DFT results

According to transition-state theory on rev-vdW-DF2//r2SCAN+rVV10 (no better than guessing on published processes), the initial uptake of bis(ethylbenzene)molybdenum after the inhibitor (dimethylamino)trimethylsilane (100 Pa; a full layer wherever it stays) on adsorbate-free Mo(110) against non-crystalline Si3N4 with 4.3 NH2 and 4.3 NH per square nanometre (at 10 Pa precursor) (remark: this method missed its lab check on sticking probabilities; first steps on ideal surfaces, not a film's selectivity; one patch of a glass that a learned potential made; the slab has a lower form; this approach missed its lab check on selectivity; uptake on Mo(110) is rough; uptake on Si3N4 is rough) has an orders of magnitude by which uptake on Mo(110) is faster than on Si3N4 at 150 °C of 7.7, an orders of magnitude by which uptake on Mo(110) is faster than on Si3N4 at 250 °C of 6.3 and an orders of magnitude by which uptake on Mo(110) is faster than on Si3N4 at 350 °C of 5.5.